Calculated properties

surface reaction CH3CH2I* → CH2CH2I* + H* on the (110) face of molybdenum with 1.1 preadsorbed C6H5CH3 per nm², slab cell with a surface area of 1.75 nm² / RPBE//rev-vdW-DF2 (remark: the path may rise further; any barrier to entering the layer is left out; only an estimate, as no saddle converged; further bonds break past the saddle; the top lies below the separated reactants or products) / transition-state energy relative to the gas-phase reactant -0.05 eV